wurtzite GaN in P63mc, Mn on Ga's site next to O on N's site, charge 0, spin 5/2, about Cs symmetry, nucleus: Ga with 4 N at 1.90 to 1.96 Å, 3.19 Å from the atom with the most spin, mean of 2 alike by PBEsol on HSE06 geometries (remark: the isotropic part lacks core polarization) => gallium-69 contact hyperfine constant 13.3 MHz, b(⁶⁹Ga) (axial hf term, A∥ = a + 2b) 0.69 MHz
β-Ga2O3 in C2/m, Hf on Ga's site next to Li on Ga's site, charge 0, spin 1/2, on the Ga site with 6 O at a mean 2.00 Å and the Ga site with 6 O at a mean 2.00 Å, about C1 symmetry, nucleus: Ga with 4 O at 1.80 to 1.88 Å, 3.3 Å from the atom with the most spin by HSE06 (remark: the isotropic part lacks core polarization) => gallium-69 contact hyperfine constant -6.01 MHz, b(⁶⁹Ga) (axial hf term, A∥ = a + 2b) 0.46 MHz